At the DD-r2SCAN level, Mo<sub>i</sub> in monoclinic hafnium oxide (net spin 1 μB at charge +1 and 0 μB at charge 0) (remark: the spin is unsure; such values missed their lab check) shows a Franck–Condon energy E<sub>FC</sub> in final charge state +1, from the ground-state geometry of initial charge state 0 of 0.86 eV, a S (q = +1, from the q = 0 geometry) of 25, an effective phonon frequency ħΩ for charge state +1 in the +1/0 configuration coordinate diagram of 27 meV, a Franck–Condon energy E<sub>FC</sub> in final charge state 0, from the ground-state geometry of initial charge state +1 of 0.82 eV, a S (q = 0, from the q = +1 geometry) of 23 and an effective phonon frequency ħΩ for charge state 0 in the +1/0 configuration coordinate diagram of 27 meV.